DFT results

* Si•(Si₂Ge) dangling bond near the SiO<sub>2</sub>/Si<sub>0.75</sub>Ge<sub>0.25</sub>(110) interface with the Si<sub>0.75</sub>Ge<sub>0.25</sub> held to the Si in-plane lattice, 0.9 Å deep in Si<sub>0.75</sub>Ge<sub>0.25</sub>, measured from interface 2: r²SCAN (remark: one site in one model; shallow levels aren't counted) equilibrium defect charge state across the full band gap of Si<sub>0.75</sub>Ge<sub>0.25</sub> 0.00 e